First-principles data

Ag2Cu2InSn in I4mm was studied in vdW-DF2, where its electronic DOS in a window of about ±0.2 eV centered on the Fermi energy equals 0.411 states/eV per atom.

Within DFT (LDA), ordered Hf0.75Zr0.25GeSb in I4mm is found to have an electronic DOS in a window of about ±0.4 eV centered on the Fermi energy of 0.331 states/eV per atom.